Simulation summary

| Compound | Space group | System | Theory | Remark | Total energy with respect to the P312-ordered phase [meV per atom] |
|---|---|---|---|---|---|
| Ta4CN | P-3, trigonal | - | DFT-PBE | doubtful: it includes the strain energy of another functional's geometry | -7.730 |
| Nb6CN2 | P-31m, trigonal | P-31m site ordering, fraction of unlike pairs = 67% | MACE-MPA-0 (machine-learned potential) | - | 14.10 |
| V6PN2 | P-31m, trigonal | P-31m site ordering, fraction of unlike pairs = 33% | MS2 | doubtful: it includes the strain energy of another functional's geometry | -15.41 |
| SrGeTeS6 | P-31c | - | SCAN | doubtful: it includes the strain energy of another functional's geometry | 0.136 |